Calculated properties

At the hybrid DFT (HSE06) level, InB₂P₃ (#156) shows a formation enthalpy of -0.07 eV/atom.
According to DFT (PBEsol), Al5PAs2Sb2 (R3m) has a formation enthalpy of -0.29 eV/atom.
According to DFT (PBEsol), ordered BiTa₀.₅Nb₀.₅O₄ (#3) has a m_h* (harmonic average over directions) of 0.883 m0, an arithmetic mean of the Voigt and Reuss shear moduli of 56.46 GPa, a Young's modulus E in the Hill approximation of 148.0 GPa, a maximum phonon frequency at Γ (simulation cell) of 744.1 cm⁻¹, a ΔE_mix vs. P2/c BiNbO₄ and P2/c BiTaO₄ of 0.371 meV atom⁻¹ and an isotropic Poisson ratio (VRH) of 0.311.
At the DFT (r2SCAN) level, SrLaAuSTe₂ (#63) (under biaxial strain of +1.6% in the (001) plane, other dimensions fixed) shows a total energy per atom referenced to zero strain of 4.764 meV atom⁻¹ and a ⟨σ_∥⟩ (tension positive) of 1.552 GPa.
At the LAK level, AgPdIn₂Bi₂ (#22) shows an electronic DOS in a window of about ±0.2 eV centered on the Fermi energy of 0.402 states/eV per atom.
According to DFT (r2SCAN), B2PSb (R3m) has a softest optical mode frequency at q = 0 (negative if unstable) of 156.9 cm⁻¹, an average κ_L at 300 K of 150.5 W/mK, a lattice thermal conductivity perpendicular to the c axis at 300 K of 165.4 W/mK, a lattice thermal conductivity in the c direction at 300 K of 120.9 W/mK and a Tr(κ_L)/3 at 300 K with zero isotopic mass variance of 183.6 W/mK.
According to LAK, FrRb2Ag3As2 (R-3m) has an atomic volume of 32.9 A^3/atom.
According to DFT (r2SCAN), K₂LiTlCl₆ (#225) has a ρ_calc of 3.133 g cm⁻³, a mean distance to the closest neighbouring atom of 2.748 angstrom, a unit cell dimension a of 10.21 angstrom and a mean K-site bond distance (CN = 12) of 3.610 angstrom.
According to DFT (r2SCAN), RhAl₄ (#166) (remark: without LO-TO splitting) has a highest phonon wavenumber at q = 0 (without LO–TO splitting) of 386 cm⁻¹.
At the DFT (r2SCAN) level, ordered TaAs₁.₂₅P₀.₇₅ (#1) shows an atomic volume of 17.2 A^3/atom.
According to AM05, ordered NiGe₀.₅Si₀.₅ (#31) has a formation enthalpy of -0.49 eV/atom.
According to WC, α-NaFeO2-type SrHfN2 (R-3m) has a computed lowest direct bandgap of 0.745 eV.
According to DFT (r2SCAN), PdTe₂ (#205) (remark: without LO-TO splitting) has a highest phonon wavenumber at q = 0 (without LO–TO splitting) of 148 cm⁻¹.
According to Stillinger-Weber (force field), ordered Cd₀.₇₅Hg₀.₂₅Se₀.₆₂₅Te₀.₃₇₅ (#156) has a bulk modulus of 48 GPa.
According to r2SCAN+D4, Si₃C₂ (#8) (-1.6% biaxial strain parallel to (001)) has a computed band gap of 0.00 eV.
According to MACE-MPA-0 (machine-learned potential), K₂TlPO₄ (#44) has a formation enthalpy of -2.09 eV/atom.